DFT results

(100)-oriented Si slab with a 2×1 reconstruction and every dimer atom singly terminated by F, one impact of a neutral 35 eV Ar atom, incident along the normal, on a line that passes 1.31 Å from Si 2.5 Å below the top and 0.63 Å from Si 3.9 Å below the top, slab at 0 K
functional: RPBE on r²SCAN geometries
remark: not checked against measurements; one trajectory, not a mean
lasting energy change (of the relaxed slab holding the Ar and whatever left it, at rest, over the untouched slab and the free projectile): 5.78 eV